DFT results

r2SCAN gives Sr₂Ni₄GeSb₃ in P4̄m2 a resistivity times mean free path along worst axis of 26.2 ×10⁻¹⁶ Ω m².
r2SCAN predicts that PuOs2Si2 in I4/mmm has a sizes of spin moments (with spin-orbit coupling, Pu) of 4.70 μB and a net spin moment (with spin-orbit coupling) of 5.15 μB per formula unit.
r2SCAN+rVV10 gives Rb2Sb4S7 in P-1 a mean Bader basin volume (Rb) of 28.2 Å³, a mean Bader basin volume (Sb) of 24.7 Å³ and a mean Bader basin volume (S) of 31.8 Å³.
r2SCAN gives La₄CoSn in C2/m an electrons per atom (filled shells, Sn 5s) of 1.4, a band centre from the Fermi level (filled shells, Sn 5s) of -7.09 eV, an electrons per atom (filled shells, Sn 5p) of 2.9 and a band centre from the Fermi level (filled shells, Sn 5p) of -1.83 eV.
r2SCAN predicts that Zr₂CoCuGe₂ in P3m1 has a nearest neighbours (Cu–Ge) of 2.44 Å, a nearest neighbours (Co–Ge) of 2.45 Å, a nearest neighbours (Zr–Co) of 2.58 Å and a nearest neighbours (Zr–Cu) of 2.69 Å.
r2SCAN predicts that TiMnCu4Ga2 in P4/mmm has a magnetisation of 0.45 T and a spin polarisation at Fermi level of 25 %.
r2SCAN gives Fe₂NiRh in Cmmm a mean Bader basin volume (Fe) of 10.7 Å³, a mean Bader basin volume (Ni) of 12.5 Å³ and a mean Bader basin volume (Rh) of 16.1 Å³.
r2SCAN gives Sc₆Co₂Pt in Immm an energy of formation of -0.44 eV/atom.
r2SCAN gives Hf₃Rh in P4/mmm a field gradient Vzz (Rh) of -2.82 ×10²¹ V/m² and a field gradient's asymmetry (Rh) of 0.00.
r2SCAN gives the 121Sb Mössbauer spectrum of Zr6InSb2 in P-62m an isomer shift against InSb (Sb) of 2.22 mm/s, a quadrupole coupling (Sb) of -2.36 mm/s, a field gradient Vzz (Sb) of 5.38 ×10²¹ V/m² and a field gradient's asymmetry (Sb) of 0.00.
r2SCAN predicts that MgHgSnS₄ in Imma has a field gradient Vzz (Mg) of 0.57 ×10²¹ V/m², a field gradient's asymmetry (Mg) of 0.54, a quadrupole coupling size (Mg) of 2.72 MHz, a highest NQR line (Mg) of 0.778 MHz, a field gradient Vzz (Sn) of -7.84 ×10²¹ V/m² and a field gradient's asymmetry (Sn) of 0.43.
r2SCAN predicts that Sc₆Ir₅Pd in Cmmm has an energy of formation of -1.09 eV/atom.